DFT-LDA run on Mn3Ni3GeP2 (P-6) finished: DOS near E_F (about ±0.2 eV) = 0.632 states/eV per atom, near-E_F spin polarization = -55.27 %, largest local spin magnetic moment μ_spin = 2.926 μ_B